DFT results

When tetragonal SrPt4Ga2 in P42/mnm, No. 136 is calculated with r²SCAN, the cell volume per atom is 17.7 Å³ per atom.

We ran r2SCAN+D3(BJ)-ATM on tetragonal HfTiIrAl8 in I4/mmm, No. 139 and found that its cell volume per atom is 16.2 Å³ per atom.

When tetragonal Zr2HfNbSi4Bi4 in I4mm, No. 107 is calculated with GGA-PBEsol, the cell volume per atom is 20.4 Å³ per atom.

When monoclinic Sc2GaAlN4 in C2/m, No. 12 is calculated with HSE06, the cell volume per atom is 10.0 Å³ per atom.

When rhombohedral YScO3 in R-3, No. 148 is calculated with HSE06, the cell volume per atom is 13.0 Å³ per atom.

When fergusonite DyNbO4 is calculated with MACE-MPA-0+D3(BJ) (machine-learned potential), the cell volume per atom is 12.5 Å³ per atom.

We ran PET-OMat-S (machine-learned potential) on hexagonal Ce6CoSn2 in P-62m, No. 189 and found that its cell volume per atom is 26.6 Å³ per atom.

When orthorhombic NbNiSi in Pnma, No. 62 is calculated with r²SCAN, the cell volume per atom is 13.4 Å³ per atom.